Simulation summary

When V6InSi (Pm-3) is calculated with r²SCAN, the plasma energy is 2.08 eV, the Fermi velocity vF (rms) is 1.29 ×10⁵ m/s and the λ × ρ0 is 16.8 ×10⁻¹⁶ Ω m². We ran r²SCAN on CaAs2 (calcium arsenide) (Cmcm) and found that its plasma energy is 4.43 eV, its Fermi velocity vF (rms) is 9.94 ×10⁵ m/s, its λ × ρ0 is 30.6 ×10⁻¹⁶ Ω m², its minimum plasma energy ħω_p is 0.92 eV, its largest principal plasma frequency is 6.13 eV and its product of resistivity and electron mean free path along the most favourable axis is 17.3 ×10⁻¹⁶ Ω m². We ran r2SCAN+rVV10 on Ba2Sc2Sb2S (I4/mmm) and found that its plasma energy is 2.11 eV, its Fermi velocity vF (rms) is 2.34 ×10⁵ m/s, its λ × ρ0 is 29.6 ×10⁻¹⁶ Ω m², its minimum plasma energy ħω_p is 1.49 eV, its largest principal plasma frequency is 2.36 eV and its product of resistivity and electron mean free path along the most favourable axis is 24.4 ×10⁻¹⁶ Ω m². When the Ac-Sc-Pd-Ga compound AcScPd2Ga2 (P-3m1) is calculated with r²SCAN, the plasma energy is 3.74 eV, the Fermi velocity vF (rms) is 4.03 ×10⁵ m/s, the λ × ρ0 is 16.2 ×10⁻¹⁶ Ω m², the minimum plasma energy ħω_p is 3.32 eV, the largest principal plasma frequency is 3.93 eV and the product of resistivity and electron mean free path along the most favourable axis is 15.8 ×10⁻¹⁶ Ω m².